Mg2TiAlB8 (P6/mmm) | r²SCAN | magnetization M 0.00 μB per atom
CsIO3 (R3m) | r²SCAN+rVV10 | magnetization M 0.00 μB per atom
monoclinic Mn3 O5 (C2/c, monoclinic) | r²SCAN+U (remark: the magnetic order is undecided) | magnetization M 1.38 μB per atom
rhombohedral As1 P1 Si2 (R3m, rhombohedral) | rev-vdW-DF2 | magnetization M 0.00 μB per atom
Ra2Ba4Er3Pa3O18 (C2/m) | r²SCAN+rVV10 (remark: 4f moments left out) | magnetization M 0.00 μB per atom
orthorhombic Cl5 Cs1 Ge2 (Pmn2₁, orthorhombic) | r²SCAN+rVV10 | magnetization M 0.00 μB per atom
orthorhombic Ba1 Cs1 Sb1 (Pnma, orthorhombic) | r²SCAN+rVV10 | magnetization M 0.00 μB per atom
trigonal Ba3 O9 Sb1 Sn2 (P3̄m1, trigonal) | r²SCAN | magnetization M 0.00 μB per atom
orthorhombic F2 Mo1 O2 (Fmm2, orthorhombic) | r²SCAN+rVV10 | magnetization M 0.00 μB per atom
hexagonal Cr3 K1 S3 (P6₃/m, hexagonal) | r²SCAN | magnetization M 0.00 μB per atom
monoclinic Ge4 Ir3 Ni1 (Pm, monoclinic) | r²SCAN | magnetization M 0.00 μB per atom
tetragonal Au1 Ga2 Na1 Te4 (I4̄, tetragonal) | r²SCAN+rVV10 | magnetization M 0.00 μB per atom
RbSbS2 (C2/c) | r²SCAN+rVV10 | magnetization M 0.00 μB per atom
Ge3Te2Se (Cmc21) | r²SCAN+rVV10 | magnetization M 0.00 μB per atom
rhombohedral Ag3 Bi1 O3 (R3c, rhombohedral) | optB86b-vdW | magnetization M 0.00 μB per atom
tetragonal Ge1 Mg1 P2 (I4̄2d, tetragonal) | r²SCAN+rVV10 | magnetization M 0.00 μB per atom
K3BaBi4O12 (Im-3m) | r²SCAN+rVV10 | magnetization M 0.00 μB per atom
tetragonal Ag2 Hg1 Si1 Te4 (I4̄, tetragonal) | r²SCAN | magnetization M 0.00 μB per atom
hexagonal As3 Si1 Ti4 (P6̄m2, hexagonal) | r²SCAN | magnetization M 0.00 μB per atom
MgGaON (Pca21) | HSE06 | magnetization M 0.00 μB per atom
rhombohedral Al3 Ca2 N21 Zr16 (R3m, rhombohedral) | r²SCAN | magnetization M 0.00 μB per atom
monoclinic Al2 Mo2 Nb3 Tc1 (C2, monoclinic) | r²SCAN | magnetization M 0.00 μB per atom
Al3CP3ON6 (P-6) | r²SCAN | magnetization M 0.00 μB per atom
rhombohedral Br2 N4 Se1 Zr4 (R3̄m, rhombohedral) | r²SCAN+D4 | magnetization M 0.00 μB per atom